[DFT-r2SCAN] tetragonal MgPd2 (001) (#139): vacuum work function = 4.66 eV
[DFT-r2SCAN] orthorhombic Pd4P (021) (#65): vacuum work function = 4.80 eV
[DFT-r2SCAN] cementite-type Pd3P (111): vacuum work function = 4.75 eV
[DFT-r2SCAN] V4N (P3121), (01-12) surface: vacuum work function = 4.11 eV